Simulation summary

With RS-DDH, we obtain for BaLa2SnO6 (R3) a calculated band-gap energy of 5.48 eV.
Calculations on CoPtCu10 (C2/m) (at 1.5 GPa) with EAM (force field) yield a lowest optical phonon frequency at Γ (imaginary shown as negative) of 89.47 1/cm.
Calculations on AuCuGa2Te2Se2 (C2) with DFT-HSE06 yield a formation energy of -0.42 eV/atom.
Calculations on SrOBr (C2/m) with DFT (LDA) (remark: without LO-TO splitting) yield a highest optical phonon frequency at Γ of 891 1/cm.